crystal & system & functional & remark & enthalpy at 298 K relative to the separated reactants [kJ/mol] \\
\hline
the product complex of the gas-phase ligand exchange TaF5 + Si2H6 → TaHF4 + SiH3SiH2F & singlet & r²SCAN-D4//ωB97X-D3(BJ) & not checked against measurements & 31.9 \\
the reactant complex of the gas-phase ligand exchange ReF6 + Al(CH3)3 → Re(CH3)F5 + Al(CH3)2F & doublet & PW6B95-D3(BJ)//ωB97X-D3(BJ) & not checked against measurements; strong spin-orbit coupling is left out & -26.2 \\
reactant complex (RC) for the insertion reaction TiF$_{4}$ + SiF$_{2}$ → Ti(SiF$_{3}$)F$_{3}$ in the gas phase & calculated as a singlet & ωB97M-V//ωB97X-D3(BJ) & not checked against measurements & -26.8 \\
the reactant complex of the gas-phase ligand exchange RuF5 + Zn(C2H5)2 → Ru(C2H5)F4 + Zn(C2H5)F & quartet & ωB97M-V//ωB97X-D3(BJ) & not checked against measurements; spin-contaminated & -201.2 \\